DFT results

r2SCAN on r2SCAN+rVV10 geometries predicts that intact adsorbed HfCl4 on α-cristobalite SiO2(101) with 4.9 F per nm² (coverage 0.61 per nm²) has a shift of the vacuum level by the adsorbate (relative to the adsorbate-free surface) of 0.25 eV.